Crystal & Symmetry & Case & Theory & Effective mass of electrons [m_0] \\
\hline
La₂LuAlO₆ & C2/m, No. 12 & -1.2% strain applied along the [010] axis & optB88-vdW & 0.87 \\
Pb₂TiSnO₆ & Pmm2, No. 25 & +1.5% (001) biaxial strain, out-of-plane dimension fixed & PBEsol & 0.57 \\